Calculated properties

Calculations on the elementary step Al(CH₃CH(CH₂)CH₃)3* + IrCl(CO)₃* → Al(CH₃CH(CH₂)CH₃)3Cl* + Ir(CO)₃* on IrAl(110) with mixed Al/Ir termination with rev-vdW-DF2 (remark: this method puts whole depositions too far uphill; a bond is so stretched that an adsorbate may be little more than its pieces) yield a reaction energy at infinite separation of the adsorbed species of -0.38 eV.
Calculations on the reaction SiN(CH3)2* → N(CH3)2* + Si* on Si/Ti-terminated C54-TiSi2(131) (axes a < b < c) with optB88-vdW//rev-vdW-DF2 (remark: not checked against measurements) yield a reaction energy at infinite separation of the adsorbed species of 0.05 eV.
With r2SCAN+rVV10, we obtain for the reaction Ru* + 2 HCOOH(g) → Ru(HCOO)2(g) + H2(g) at the added Ru atom (originally bonded to 3 Ru) on Ru(0001) with an adatom (1.57 nm² cell) (remark: not checked against measurements) an energy of the overall reaction per atom removed of 1.65 eV.
Calculations on a free-standing Hf₀.₅Zr₀.₅O₂ slab (parent phase: polar orthorhombic Pca21, orientation: (011), cation layers: 8) (polar along c, Hf and Zr ordered in alternate layers, positive face with 4 adsorbed H₂O minus 1 H⁺, negative face with 4 adsorbed H₂O plus 1 H⁺, all per 37 Å²) with r2SCAN+rVV10 (remark: not checked against measurements; rough, as the bare film leaves this phase) yield an energy change per cell on H₂O uptake, relative to the bare film (negative if favourable) of -9.961 eV.
With rev-vdW-DF2, we obtain for C at a subsurface interstitial site of Nb(110) (1.6 C nm⁻², minimum-energy subsurface site no deeper than 2.15 Å) a smallest of the three carbon vibration frequencies in the rigid-lattice approximation of 527 1/cm, a median of the three carbon vibration frequencies in the rigid-lattice approximation of 544 1/cm and a ν_max(C) (highest of 3 modes, fixed host) of 713 1/cm.
With PBEsol + a wind-force scattering model, we obtain for the jump of one matrix molybdenum atom into an adjacent vacant molybdenum site in Mo₃Al (Pm3̄n) (3.03 Å hop along (-0.25, 0.5, -0.25) in fractional coordinates) (remark: the same calculation in r2SCAN missed its lab check; its sign is often wrong in transition metals) a K (= Z*w·ρ, j ∥ jump direction, negative along the electron flow) of -231 μΩ-cm.
Calculations on a Zn atom (bonded to 4 O at 1.91 to 2.23 Å) in low-density non-crystalline InGaZnO₄ (mass density 4.75 g/cm³) (defect-free quenched configuration #4) with r2SCAN with semicore states (remark: such values missed their lab check; a learned potential made the glass) yield a C_Q (e²qQ/h) of ⁶⁷Zn of 39.4 MHz.
Calculations on a free-standing (0001) film of 6 cation layers cut from wurtzite (P63mc) AlN (2×2 cell, with 4 × (NH2⁻ added on the positive face and H⁺ added on the negative face) per 33 Å² cell) with LDA on r2SCAN+rVV10 geometries (remark: not checked against measurements; unsure, as the film's gap is nearly or fully closed in r2SCAN+rVV10; sensitive to the arrangement of H) yield a vacuum-level shift on going from the negatively to the positively polarised face of 2.51 eV.
Calculations on a Zn atom (bonded to 4 O; 2.74 Å from the defect) at an O vacancy (charge 0; the missing O was bonded to 1 In and 3 Zn; nearest metals Zn at 1.5 Å, Zn at 1.7 Å, Zn at 1.7 Å, Zn at 2.7 Å and In at 3.0 Å) in amorphous In-Zn oxide (In:Zn = 1:1) with LAK on r2SCAN geometries (remark: such values missed their lab check; a learned potential made the glass; it may ionize in a larger cell; includes a lasting rearrangement of the glass; the sign means little, as η is near 1) yield a C_Q (e²qQ/h) of ⁶⁷Zn of 18.9 MHz.
Calculations on the gas-phase dissociation Ga(CH2tBu)Cl2 → Ga(CH2tBu)Cl + Cl with B2GP-PLYP-D3(BJ)//ωB97X-D3(BJ) (remark: not checked against measurements) yield a bond dissociation energy at 0 K of 4.34 eV.
With r2SCAN+rVV10//rev-vdW-DF2, we obtain for an adlayer of atomic N on Co/Si-terminated CoSi(100) (1.17 nm² cell) (remark: not checked against measurements; the surface itself rearranges; lies above a mixture of thinner and denser layers in rev-vdW-DF2; the energy of spin polarization is rev-vdW-DF2's; the slab's lower magnetic state isn't used) an adsorbate formation energy averaged over the layer, 6.8 nm⁻², with the chemical potential set by N₂(g) of 0.07 eV and an adsorbate formation energy averaged over the layer, 8.5 nm⁻², with the chemical potential set by N₂(g) of 0.03 eV.
With LDA on r2SCAN+rVV10 geometries, we obtain for a short-circuited Mo(111)/Hf₀.₅Zr₀.₅O₂(001)/Mo(111) capacitor with a polar Pca2_1 film (single-domain ordered-alloy slab with 8 cation planes, bcc molybdenum strained to fit it, atomically abrupt interfaces, polarization measured from the cubic fluorite structure) (remark: the same calculation in r2SCAN+rVV10 missed its lab check; the electrode is strained by up to 6.3%; an electrode reconstructed; includes any change in the interface's bonding) a change in electron barrier height on polarisation reversal (pointing away from the electrode minus towards it) of -0.71 eV.
Calculations on the H_Te defect in α-As₂Te₃ (C2/m) (4i Wyckoff site, 3 As neighbours, mean distance 2.80 Å) with r2SCAN+rVV10 with HSE06 band edges (remark: a lower state may be missing; such peaks were too low in GaN; this method missed its lab check on levels) yield a PL band maximum ħω_max for radiative capture of a VBM hole in charge state -1 of 0.37 eV.
Calculations on the gas-phase dissociative ionization e⁻ + MoOCl4 → MoCl4 + O⁺ + 2 e⁻ with PBE0-D3(BJ)//ωB97X-D3(BJ) (remark: not checked against measurements) yield a thermochemical threshold Eth(0 K) of 18.28 eV.
With r2SCAN ΔSCF on r2SCAN+rVV10 geometries, we obtain for a C atom (bonded to O, and to Ir of the surface) of intact adsorbed CO on Ir(111)-(2×2)-O (θ = 1/4, fcc sites) (coverage 0.98 × 10¹⁴ cm⁻²) a C 1s binding energy (referenced to the Fermi level, calibrated to one measured line) of 286.08 eV.
With optB88-vdW//rev-vdW-DF2, we obtain for the reaction CpH* → (Cp)* + H* on Ni-terminated δ-Ni2Si(100) (axes b < a < c) (remark: the same calculation in rev-vdW-DF2 missed its lab check) an intrinsic activation energy of the surface step, from the adsorbed reactant of 1.16 eV and a saddle-point energy with respect to the gaseous reactant of -0.91 eV.
Calculations on 3-hexyne adsorbed on α-cristobalite SiO2(101) with 4.9 single silanols per nm² (coverage 0.61 per nm², intact) with r2SCAN+rVV10 yield a closest-contact distance between adsorbate C and surface H atoms not bonded to each other of 2.12 Å.
Calculations on the gas-phase reaction cyclo[CH(CH2CH3)CH2CH2CH2CH2CH2] → cyclo[C(CH2CH3)CH2CH2CH2CH2CH] + H2 with ωB97M-V (remark: this method missed its lab check on main-group barriers) yield an enthalpy barrier at 298 K for one step of 444.6 kJ/mol and a single-step activation entropy at 298 K and 1 bar of -1 J/(mol K).
Calculations on the gas-phase dissociative electron attachment e⁻ + SnOCl2 → SnCl2 + O⁻ with CCSD(T)//ωB97X-D3(BJ) (remark: not checked against measurements) yield a thermochemical threshold Eth(0 K) of 0.99 eV.
Calculations on YCl₃ + Si₂H₆ → YHCl₂ + SiH₃SiH₂Cl (gas-phase ligand exchange) with collision-limit rate theory on PBE0-D3(BJ)//ωB97X-D3(BJ) (remark: not checked against measurements; no saddle was found, and the real rate may be far lower) yield a log10 of the upper-bound bimolecular rate constant in cm³/(molecule·s) at 100 °C (high-pressure limit) of -28.6, a log10 of the upper-bound bimolecular rate constant in cm³/(molecule·s) at 200 °C (high-pressure limit) of -24.1, a log10 of the upper-bound bimolecular rate constant in cm³/(molecule·s) at 300 °C (high-pressure limit) of -21.2 and a log10 of the upper-bound bimolecular rate constant in cm³/(molecule·s) at 400 °C (high-pressure limit) of -19.2.
With r2SCAN ΔSCF on r2SCAN+rVV10 geometries, we obtain for a C atom (bonded to 3 H and Si; one of 3 alike) of intact adsorbed SiMe3(OMe) on (110) surface of molybdenum with a 2×1 superstructure of oxygen in threefold hollows at half-monolayer coverage (coverage 0.89 × 10¹⁴ cm⁻²) (remark: its lab check passed, but had no case like this; at best metastable, as a reacted form is lower) a C 1s binding energy (referenced to the Fermi level, calibrated to one measured line) of 284.14 eV.
With ωB97M-V//ωB97X-D3(BJ), we obtain for the gas-phase dissociation GeMe4⁺ → GeMe3 + CH3⁺ (remark: not checked against measurements) a ΔE of dissociation at 0 K of 4.19 eV.
Calculations on rutile TiO2 with 1 Be for Ti and 2 Ta for Ti in 8 formula units (lowest arrangement found, stress-free, space group Cm, the ideal rutile cell's axes a ≤ b) with r2SCAN+rVV10 (remark: not checked against measurements; the rutile cell is partly reconstructed; undoped rutile TiO2 comes out much too soft; includes local shifts around the defects) yield an average polar shift of Ti in the a direction of 0.029 Å, an average polar displacement of Ti along b of 0.013 Å and a c component of the average Ti polar displacement of 0.000 Å.
With HSE06-D3(BJ)//r2SCAN+rVV10, we obtain for the reaction BH3(g) + H* → BH2* + H2(g) (exchange with a surface group; the two bonds swap partners) at a surface Si atom on H-covered Si(001)-2×1, with one P atom just under the site (2.36 nm² cell) (remark: not checked against measurements; a state may be no true minimum; its electronic state is in doubt) a ΔE_rxn from the separated reactants to the adsorbed products, prior to desorption of -0.23 eV.
Calculations on antipolar orthorhombic (Pbca) HfO2 with Nd on 12.5% of the cation sites and compensating vacancies on 3.12% of the O sites (stress-free, one quasi-random Hf28Nd4O62 cell) with PBEsol (remark: not checked against measurements; 4f levels left out) yield a computed electronic band gap (counting any defect levels) of 4.0 eV.
With rev-vdW-DF2//r2SCAN+rVV10, we obtain for the reaction [C2H3O2]* + MoO2Cl2 → Cl* + [C2H3O2]MoO2Cl* at a full inhibitor layer of acetic acid (bound by AcOH + OH* → C2H3O2* + H2O; 4.1 per nm²), less one molecule per cell, on amorphous TiO₂ with 4.1 OH per 100 Å² of surface (in-plane cell area 1.46 nm²) (remark: not checked against measurements; one patch of a glass that a learned potential made) a ΔEr for forming the adsorbed products from the non-interacting reactants of -0.45 eV.
With r2SCAN+rVV10, we obtain for the reaction Si-O + HCl → Si-Cl + H-O of one molecule with one Si-O bond in Si₃₆F₈O₆₈ model of FSG (SiOF) containing 7 atom % F (product state for one 1.63 Å Si–O bond chosen for a low-energy transition state, attacked Si bonded to 4 O, leaving O bonded to 2 Si with a bond angle of 132°) (remark: the glass is a bond-switching model) a Si–O distance for the scissile bond (attacked to departing atom) of 2.97 Å, a distance of the molecule's chlorine atom from the attacked silicon atom of 2.06 Å, an interatomic distance between the reacting molecule's Cl and the migrating H of 2.37 Å and a leaving O–transferred H separation of 0.97 Å.
With PBEsol + Boltzmann transport with a constant mean free path, we obtain for CaCu5-type SrCu₅ (P6/mmm) (DFT-r2SCAN optimised crystal structure) (remark: the same calculation in r2SCAN missed its lab check; a component's sign depends on the scattering that is assumed) an ordinary Hall coefficient R0 at 295 K in a weak field parallel to a (negative for electron-like carriers) of -0.240 ×10⁻¹⁰ m³/C, a RH (ordinary, B → 0, B ∥ c, T = 295 K, negative if electron-like) of -2.56 ×10⁻¹⁰ m³/C and an ordinary RH at 295 K (low-field limit, directional average, negative if electron-like) of -1.01 ×10⁻¹⁰ m³/C.
With transition-state theory on optB88-vdW//r2SCAN+rVV10, we obtain for the reaction HfCp(NMe2)3 → Hf(C5H5)(NMe2)2* + NMe2* (HfCp(NMe2)3 = (cyclopentadienyl)tris(dimethylamido)hafnium) at a full inhibitor layer of pyridine (bound by pyridine → C5H4N* + ½ H2; 4.7 per nm²), less one molecule per cell, on bare Cu(111) (1.48 nm² cell, gas at 10 Pa) (remark: not checked against measurements; from a constrained structure, not a true saddle; with estimated vibrations) a log10 of the surface reaction rate constant relative to the adsorbed state, k in s⁻¹, T = 250 °C of -19.3.
Calculations on bis(dimethylamino)dimethylsilane adsorbed on disordered RuO₂/Ru(0001) with 3.8 OH nm⁻², a stand-in for ruthenium's native oxide (in-plane cell area 1.57 nm²) with optB88-vdW//r2SCAN+rVV10 (remark: not checked against measurements; includes a change of the surface's moments; includes a rearrangement of the surface; its electronic state is in doubt; one patch of a glass that a learned potential made) yield an adsorption energy of the intact molecule, negative when bound of -1.57 eV.
With transition-state theory on r2SCAN+rVV10, we obtain for bis(ethylcyclopentadienyl)ruthenium adsorbed on a full inhibitor layer of 2,2,6,6-tetramethyl-3,5-heptanedione (enol) (bound by Hthd + NH2* → C11H19O2* + NH3; 1.7 per nm²) on amorphous Si₃N₄, surface groups: 4.3 NH₂/nm² + 4.3 NH/nm² (in-plane cell area 1.16 nm²) (remark: not checked against measurements; one patch of a glass that a learned potential made; the slab has a lower form; with estimated vibrations) an Arrhenius activation energy for molecular desorption (250 °C) of 0.67 eV, a log₁₀ of the Arrhenius prefactor for desorption of the intact molecule, in s⁻¹, at 250 °C of 18.2, a 150 °C rate constant for desorption as the intact molecule, as log10(k/s⁻¹) of 10.2, a 250 °C rate constant for desorption as the intact molecule, as log10(k/s⁻¹) of 11.8 and a 350 °C rate constant for desorption as the intact molecule, as log10(k/s⁻¹) of 12.8.
Calculations on gaseous BH2(CO) (name: carbonyldihydridoboron) with ωB97M-V without VV10//ωB97X-D3(BJ) yield a permanent dipole moment of 0.02 D.